First-principles data

When zinc blende TiC (F-43m, cubic) is calculated with WC, the calculated band gap is 0.36 eV.
When C5H4N2O2 (P21/m) (-2% uniaxial strain along [010]) is calculated with SCAN+rVV10, the calculated band gap is 3.16 eV.
When Ga2Zn3CdAg2S8 (P1, triclinic) ([010] axis strained uniaxially by +3%) is calculated with DFT-HSE06, the calculated band gap is 2.64 eV.
When HgCd5S3TeSe2 (Cm, monoclinic) (-2.4% biaxial strain parallel to (001), zero out-of-plane strain) is calculated with DFT-HSE06, the calculated band gap is 1.13 eV.
When C2Cl4N3P (Cmcm) (-0.75% biaxial strain in the (010) plane) is calculated with HISS, the calculated band gap is 5.47 eV.
We ran vdW-DF2 on Hf3Nb3Pt2 (Pmm2) (-1.5% uniaxial strain along [010]) and found that its calculated band gap is 0.00 eV.
We ran rev-vdW-DF2 on GeSe3 (P21/m, monoclinic) (+1.6% (001) biaxial strain) and found that its calculated band gap is 0.00 eV. Experimentally, GeSe3 (amorphous) has an optical gap of 2.09 eV (film, PECVD, as-deposited, contains hydrogen, Tauc plot).
When Ga5P2AsSb2 (I-4m2, tetragonal) (-3% biaxial strain parallel to (001), zero out-of-plane strain) is calculated with DFT-HSE06, the calculated band gap is 1.19 eV.